First-principles data

monoclinic SnGe3Se4 (Pm) (+3.38% shear strain between [010] and [001]) was studied in rev-vdW-DF2, where its hole conductivity effective mass (directional harmonic mean) equals 0.397 m₀, its E_strained − E_unstrained equals 0.879 meV atom⁻¹ and its shear stress equals 0.349 GPa.
Within r2SCAN meta-GGA, monoclinic LiBO2 (P2_1/c) (-1.5% biaxial strain in the (001) plane) is found to have a hole conductivity effective mass (directional harmonic mean) of 2.018 m₀.
Within rev-vdW-DF2, NaCO2 (P21/c) (remark: doubtful) is found to have a hole conductivity effective mass (directional harmonic mean) of 5.366 m₀.
hexagonal GaInS2 (P-6m2) was studied in PBE+D3, where its hole conductivity effective mass (directional harmonic mean) equals 0.337 m₀, its polycrystalline shear modulus in the Voigt-Reuss-Hill approximation equals 20.33 GPa, its VRH-averaged elastic modulus E equals 51.18 GPa, its elastic modulus C11 equals 89.01 GPa and its elastic modulus C12 equals 27.03 GPa.
Within DFT (PBE), monoclinic SiGeN2O (P2_1) (+2% biaxial strain in the (100) plane) (remark: doubtful) is found to have a hole conductivity effective mass (directional harmonic mean) of 5.008 m₀.
Within DFT (PBEsol), hexagonal NbNaSe2 (P6_3/mmc) is found to have a hole conductivity effective mass (directional harmonic mean) of 0.761 m₀.
GeSi5N8 (I-4) (+2% biaxial strain in the (110) plane) was studied in r2SCAN meta-GGA (remark: doubtful), where its hole conductivity effective mass (directional harmonic mean) equals 1.342 m₀ and its E_strained − E_unstrained equals 13.17 meV atom⁻¹.
Within DFT (PBEsol), tetragonal Li3InH8N4 (I-4) is found to have a hole conductivity effective mass (directional harmonic mean) of 2.353 m₀.
Within rSCAN, rhombohedral Cd7S6Se (R3m) is found to have a hole conductivity effective mass (directional harmonic mean) of 0.446 m₀.
open-framework Si (Si24) (at 4 GPa) was studied in GFN1-xTB (tight binding), where its hole conductivity effective mass (directional harmonic mean) equals 0.442 m₀. In experiments on Si (phase not stated) at ambient pressure, the hole mass is 0.16 m_e (lowest hole mass).
h-BN (P6_3/mmc) (+1.5% shear strain between [11-20] and [1-100]) was studied in DFT (PBE) (remark: doubtful), where its hole conductivity effective mass (directional harmonic mean) equals 0.961 m₀.
triclinic SiO2 (P1) (+1% biaxial strain in the (001) plane) was studied in DFT (PBEsol) (remark: doubtful), where its hole conductivity effective mass (directional harmonic mean) equals 4.667 m₀.